DFT results

cluster of 4 zinc atoms on a bare (10-10)-oriented wurtzite ZnO substrate, lowest total energy among the structures sampled, no cluster-surface reaction; PBEsol (remark: the same calculation in r2SCAN+rVV10 missed its lab check); binding energy per atom against isolated adatoms (positive if bound): 0.15 eV; energy to detach one atom as an isolated adatom: 0.67 eV; energy per atom relative to the bulk metal: 0.52 eV; binding energy per atom against free atoms (positive if bound): 1.06 eV; energy to split into adsorbed clusters of 2 and 2 atoms: 0.81 eV
tungsten cluster (n = 5) on a bare NiAl(110) substrate, lowest total energy among the structures sampled, no cluster-surface reaction; r2SCAN+rVV10 (remark: this method missed its lab check; rests on an intact structure that is metastable against reacting with the surface); binding energy per atom against isolated adatoms (positive if bound): 1.76 eV; energy to detach one atom as an isolated adatom: 1.70 eV; energy per atom relative to the bulk metal: 2.38 eV; binding energy per atom against free atoms (positive if bound): 5.97 eV; energy to split into adsorbed clusters of 3 and 2 atoms: 2.81 eV
supported Nb6 cluster on low-cristobalite SiO$_{2}$(101) covered with OSiMe3 at 2.4 groups/nm² and OH at 2.4 groups/nm², lowest total energy among the structures sampled, no cluster-surface reaction; PBEsol (remark: the same calculation in r2SCAN+rVV10 missed its lab check; an atom lies within the surface; may include a change of the surface itself; rests on an intact structure that is metastable against reacting with the surface; a cluster reacted with the surface in this method; the flat form isn't level); binding energy per atom against isolated adatoms (positive if bound): 4.06 eV; energy to detach one atom as an isolated adatom: 5.11 eV
In_3/Ge(100)-p(2×2), clean, asymmetric dimers, lowest total energy among the structures sampled, no cluster-surface reaction; rev-vdW-DF2 (remark: the same calculation in r2SCAN+rVV10 missed its lab check; may include a change of the surface itself); binding energy per atom against isolated adatoms (positive if bound): 0.07 eV; energy to detach one atom as an isolated adatom: 0.01 eV; binding energy per atom against free atoms (positive if bound): 2.51 eV